| compound | space group | theory | magnetization M [μB per atom] |
|---|---|---|---|
| ThTaN3 | Pm-3m | r²SCAN | 0.00 |
| WMoO6 | Pmn21 | r2SCAN+rVV10 | 0.00 |
| RuSrS2 | R-3m | r²SCAN | 0.00 |
| Rh5Sc2B2Sb | P4/mbm | GGA-PBEsol | 0.00 |
| ordered KCd0.5Zn0.5P | P-6m2 | r²SCAN | 0.00 |
| Rh4BaGe3 | P4/mmm | r²SCAN | 0.00 |
| MoSI | F-43m | HSE06+D3 | 0.00 |
| Mo3Ta5HfLa | P4/nmm | r²SCAN | 0.00 |
| Na2In2SnO6 | C2/m | r2SCAN+rVV10 | 0.00 |
| anti-Ruddlesden–Popper Bi2Ca4O | - | r2SCAN+rVV10 | 0.00 |
| GaRh6LaGe3 | Amm2 | r²SCAN | 0.00 |
| Be3Te2Br2 | I-42d | r2SCAN+rVV10 | 0.00 |